DFT results

[LAK on r2SCAN geometries] amorphous InGaZnO4, O atom (neighbours Ga at 1.90 Å (which has 3 O), Ga at 1.94 Å (5 O), Ga at 1.97 Å (4 O); 1.97 Å from the defect) at an O vacancy (charge +1; the missing O was bonded to 2 Ga and 1 Zn; nearest metals Ga at 1.1 Å, Zn at 2.1 Å, Ga at 2.8 Å, Ga at 3.0 Å and Ga at 3.2 Å) (remark: not checked against measurements; a learned potential made the glass; this form is never the stable one in HSE06): isotropic ¹⁷O hyperfine coupling = -59.5 MHz, principal ¹⁷O hyperfine value (smallest in size) = -45.9 MHz, principal ¹⁷O hyperfine value (middle in size) = -46.3 MHz, principal ¹⁷O hyperfine value (largest in size) = -86.2 MHz